Simulation summary

## triclinic SnCrTl2Br6 (#2)
r2SCAN+U+rVV10 results
E_form: -0.9 eV/atom

## SrNiCoF6 (P-31c)
r2SCAN+U results
Vzz at the Sr nucleus: -3.35 ×10²¹ V/m²
EFG asymmetry parameter η at the Sr site: 0.00
absolute value of the nuclear quadrupole coupling constant of strontium: 24.7 MHz
highest zero-field quadrupole resonance frequency of the Sr nuclei: 4.12 MHz
Vzz at the Ni nucleus: 0.186 ×10²¹ V/m²
EFG asymmetry parameter η at the Ni site: 0.00

## tetragonal SnSrLi2Se4 (#121)
r2SCAN+rVV10 results
CBM effective mass: 0.56 m₀

## Nb2GaSb3 (P-4m2)
r2SCAN results
orbital-resolved DOS at EF for Nb 4d (eV⁻¹ per Nb atom): 0.54
orbital-resolved DOS at EF for Ga 4s (eV⁻¹ per Ga atom): 0.010
orbital-resolved DOS at EF for Ga 4p (eV⁻¹ per Ga atom): 0.059
orbital-resolved DOS at EF for Sb 5s (eV⁻¹ per Sb atom): 0.007
orbital-resolved DOS at EF for Sb 5p (eV⁻¹ per Sb atom): 0.094

## monoclinic FeCaCs2I6 (#12)
r2SCAN+U+rVV10 results
CBM effective mass: 36.00 m₀

## triclinic NaAcS2O8 (#2)
r2SCAN results
conduction-band effective mass at 17° from [111]: 0.47 m₀
conduction-band effective mass at 17° from [10−1]: 0.49 m₀
conduction-band effective mass at 20° from [1−10]: 0.50 m₀

## monoclinic SnMnCa2Cl8 (#10)
r2SCAN+U+rVV10 results
E_form: -2.0 eV/atom

## orthorhombic IrDySi (#62)
r2SCAN results
minimum Ir–Si interatomic distance: 2.46 Å
minimum Dy–Si interatomic distance: 2.94 Å

## Y3CuAu2Cd2In (Amm2)
r2SCAN results
hyperbolic window width: 0.00 eV
avg. Im ε_inter for λ from 800 to 2500 nm: 30

## tetragonal La4SbTe7 (#115)
r2SCAN+rVV10 results
⟨q_Bader⟩(La): 1.69 e
⟨q_Bader⟩(Sb): -0.45 e
⟨q_Bader⟩(Te): -0.90 e

## monoclinic BPN3H9 (#14)
r2SCAN+rVV10 results
computed direct gap Eg^dir: 5.58 eV

## rhombohedral PaMnRa3S6 (#167)
r2SCAN+rVV10 results
absolute local spin moment on Mn including SOC: 4.31 μB
absolute local spin moment on Pa including SOC: 0.76 μB

## orthorhombic MgB2C2 (#58)
r2SCAN results
electron effective mass for density of states calculations: 1.6 m₀
effective density of states in the conduction band at room temperature: 5.2e+19 cm^-3
energy difference between the first and second conduction bands: 0.15 eV
hole effective mass: 0.88 m₀
valence-band density-of-states effective mass: 0.96 m₀
NV (300 K): 2.4e+19 cm^-3

## inverse perovskite InNd3N
r2SCAN results
ε″ (interband, 0.5 eV): 0.04
ε″ (interband, 0.75 eV): 0.45
ε″ (interband, 1 eV): 8.9
ε″ (interband, 1.25 eV): 18
ε″ (interband, 1.5 eV): 20
ε″ (interband, 2 eV): 32

## Ca3Au2Sb (P-3m1)
r2SCAN results
ρλ along the worst axis: 68.7 ×10⁻¹⁶ Ω m²

## monoclinic Au3Rb3Cl8 (#15)
r2SCAN+rVV10 shifted to the HSE06 gap results
n(0): 2.70
high-frequency dielectric constant: 7.30
refractive index at a wavelength of 589 nm: 1.28
zero-frequency electronic birefringence Δn(0): 1.385
589 nm birefringence: 2.015
photon energy at which the direct absorption coefficient reaches 1 μm⁻¹: 0.99 eV